DFT results

rhombohedral LaHF2 (R3m) | rVV10 | second-order elastic constant C13 22.92 GPa | second-order elastic constant C33 66.61 GPa | second-order elastic constant C44 20.50 GPa | Hill-averaged Poisson ratio 0.270